DFT results

r2SCAN gives a random solid solution of Bi0.5Eu0.5VO4 (No. 141) a mean sizes of spin moments in atomic spheres (Eu) of 5.94 μB.

r²SCAN+U gives a random solid solution of Ta2V0.25Co0.75O6 (No. 136) a mean sizes of spin moments in atomic spheres (Co) of 2.62 μB and a mean sizes of spin moments in atomic spheres (V) of 2.14 μB.

r²SCAN+U predicts that a random solid solution of Ta2V0.5Co0.5O6 (No. 136) has a mean sizes of spin moments in atomic spheres (Co) of 2.63 μB and a mean sizes of spin moments in atomic spheres (V) of 2.14 μB.

r2SCAN predicts that a random solid solution of Ta2.875Ru0.125N5 (No. 63) has a mean sizes of spin moments in atomic spheres (Ru) of 1.39 μB.

r²SCAN+rVV10 predicts that a random solid solution of Pb0.938V0.062O (No. 129) has a mean sizes of spin moments in atomic spheres (V) of 1.73 μB.

r2SCAN predicts that a random solid solution of Al0.25Pd0.75F3 (No. 167) has a mean sizes of spin moments in atomic spheres (Pd) of 0.69 μB and a mean sizes of spin moments in atomic spheres (F) of 0.05 μB.

r2SCAN predicts that a random solid solution of Ga0.75Fe0.25N (No. 216) has a mean sizes of spin moments in atomic spheres (Fe) of 3.45 μB and a mean sizes of spin moments in atomic spheres (N) of 0.08 μB.

r²SCAN+rVV10 predicts that a random solid solution of Hg0.933Ru0.067S (No. 216) has a mean sizes of spin moments in atomic spheres (Ru) of 0.29 μB.

r²SCAN+U predicts that a random alloy of LaTi0.375Sc0.625O3 (Pnma) has a mean sizes of spin moments in atomic spheres (Ti) of 0.66 μB.

r²SCAN+U gives a random solid solution of Ta2V0.75Ni0.25O6 (No. 136) a mean sizes of spin moments in atomic spheres (V) of 2.14 μB and a mean sizes of spin moments in atomic spheres (Ni) of 1.72 μB.

r2SCAN predicts that a random solid solution of Co0.5Pd1.5MnAl (No. 225) has a mean sizes of spin moments in atomic spheres (Co) of 1.62 μB, a mean sizes of spin moments in atomic spheres (Pd) of 0.23 μB and a mean sizes of spin moments in atomic spheres (Mn) of 3.88 μB.

r²SCAN+U predicts that a random solid solution of Gd0.375Y0.625VO3 (No. 62) has a mean sizes of spin moments in atomic spheres (Gd) of 6.83 μB and a mean sizes of spin moments in atomic spheres (V) of 1.52 μB.

r²SCAN+U predicts that a random solid solution of V1.75Ga0.25O3 (No. 15) has a mean sizes of spin moments in atomic spheres (V) of 1.47 μB.

r²SCAN+U gives a random solid solution of Sr2V0.625Sn0.375O4 (No. 139) a mean sizes of spin moments in atomic spheres (V) of 0.78 μB.

r²SCAN+rVV10 gives a random alloy of Sn0.75Mn0.25S (Pnma) (remark: The cell didn't keep the structure that is given, since its atoms moved up to 1.4 Å from their sites, so its values are those of a distorted form) a mean sizes of spin moments in atomic spheres (Mn) of 4.20 μB.

r2SCAN gives a random solid solution of Pb0.5Rh0.5O2 (No. 136) a mean sizes of spin moments in atomic spheres (Rh) of 0.48 μB and a mean sizes of spin moments in atomic spheres (O) of 0.10 μB.